Calculated properties

When a (102) slab of Hf₅Si₄ [P4₁2₁2] is calculated with DFT-r2SCAN, the surface energy is 2.17 J/m^2.